Simulation summary

Within r2SCAN meta-GGA, tetragonal Cs2Ba3Mo3Re2O20 (I-4) is found to have a magnetization M of 0.00 μ_B/atom.

orthorhombic Fr3SbTe3 (Pnma) was studied in r²SCAN+D4, where its magnetization M equals 0.00 μ_B/atom.

Within r2SCAN meta-GGA, tetragonal Co3Ga2Sn (P4/nmm) is found to have a largest atomic magnetic moment of 1.04 μB, a saturation magnetization of 0.00 T, an absolute DOS spin polarization at EF of 0.00 % and a FM stabilisation energy against the most favourable competing order of -51.4 meV per magnetic atom.

Within r²SCAN+rVV10, tetragonal LiIn2SbTe2 (I-4m2) is found to have a mean atomic volume of 33.3 Å³ per atom.

Within r2SCAN meta-GGA, Ac2GaAlO6 (P21/m) is found to have a mean atomic volume of 13.9 Å³ per atom.

Within r2SCAN meta-GGA, trigonal Cu19As2 (P-3) is found to have a magnetization M of 0.00 μ_B/atom.

Experiment gives Y2O3 (Ia-3) a band gap of 5.6 eV (approximate value). cubic yttria (Ia-3) was studied in HSE06 hybrid DFT, where its theoretical smallest valence-to-conduction band separation at the same k-point equals 5.68 eV.

In experiments on LaOF (phase not stated), the density is 6.02 g/cm³. Within r2SCAN meta-GGA, LaOF (Pnma) is found to have a ρ of 6.50 g/cc, a formation energy ΔEcp relative to the most competing phases of 36 meV/atom and a cohesive energy per atom of 6.67 eV atom⁻¹.

Within derived from HSE06, and from the study of self-trapping (r²SCAN, with the carrier's self-interaction removed), with any spin-orbit correction, triclinic Mg2Ga3S6 (P1) is found to have a theoretical energy gap, corrected for any spin-orbit coupling, minus the depth of the self-trapped hole (STH) state measured from the VBM of 1.56 eV.

Within DD-RSH-CAM with spin-orbit coupling, tetragonal SrAl2ThO6 (I4/mmm) is found to have a theoretical bandgap difference (lowest direct − fundamental, DD-RSH-CAM) of 0.00 eV.

rhombohedral YBiSc2S6 (R3) was studied in HSE06 hybrid DFT (remark: with spin-orbit coupling), where its formation energy ΔEcp relative to the most competing phases equals 56 meV/atom.

Within r2SCAN meta-GGA, the (151) surface of Mg4TiPd5 (Cmmm) is found to have an E_surf of 1.29 J/m².